Computed values

At the PBEsol+D3 level, trigonal Zn2SeTe (space group P3m1) (+3% biaxial strain in the (0001) plane, other dimensions held) (remark: without LO-TO splitting) shows a highest phonon wavenumber at q = 0 (without LO–TO splitting) of 208 cm⁻¹.